Computed values

- coherently strained V on Mo(100): rev-vdW-DF2 (remark: the same calculation in r2SCAN+rVV10 missed its lab check on wetting; the program warned about an electronic state) mean adatom binding energy in the first ML, gas-phase atom reference (positive = bound) 5.99 eV
- coherently strained Nb on Rh(111): DFT-PBEsol (remark: the same calculation in r2SCAN+rVV10 missed its lab check on wetting; the program warned about an electronic state) mean adatom binding energy in the first ML, gas-phase atom reference (positive = bound) 7.63 eV
- pseudomorphic Pb on Mg(0001): rev-vdW-DF2 (remark: the same calculation in r2SCAN+rVV10 missed its lab check on wetting; the program warned about an electronic state) mean adatom binding energy in the first ML, gas-phase atom reference (positive = bound) 3.13 eV